Simulation summary

Task: estimate the PET-OMAD-S (machine-learned potential) result for GaIrTiSr [F-43m].
Answer: energy of formation -0.11 eV per atom

Task: estimate the HSE result for Ni2ZrSnO6 [R3] (spins ferromagnetic) (remark: doubtful: it includes the strain energy of another functional's geometry).
Answer: energy of formation -2.18 eV per atom

Task: estimate the r²SCAN result for Gd6TaO12 [R-3] (remark: doubtful: it includes the strain energy of another functional's geometry).
Answer: energy of formation -3.61 eV per atom

Q: What does HSE give for Cu4Co4Ru [I4/mmm]?
A: The energy of formation is 0.04 eV per atom.

Task: estimate the MS-B86bl result for NbTa2SiC4 [P3m1] (remark: doubtful: it includes the strain energy of another functional's geometry).
Answer: energy of formation 0.08 eV per atom

Task: estimate the HSE result for InMgF5 [Immm].
Answer: energy of formation -3.02 eV per atom

Task: estimate the r²SCAN result for LaSiNbO6 [P-31c].
Answer: energy of formation -3.18 eV per atom

Q: What does BEEF-vdW give for ordered Ta0.5Nb0.5Pd2 [Cmmm] (remark: doubtful: it includes the strain energy of another functional's geometry)?
A: The energy of formation is -0.34 eV per atom.